MgSb2 (space group Immm) | r2SCAN | a-axis lattice constant 5.306 angstrom | lattice constant b 6.006 angstrom | c 9.860 angstrom | ρ 5.661 g/cm^3 | average distance from each atom to its closest neighbor 3.003 angstrom